DFT results

| compound | space group | functional | remark | enthalpy of formation [eV atom⁻¹] |
|---|---|---|---|---|
| Sc₄SiO₈ | C2/m, monoclinic | DFT-LDA | doubtful: it includes the strain energy of another functional's geometry | -3.71 |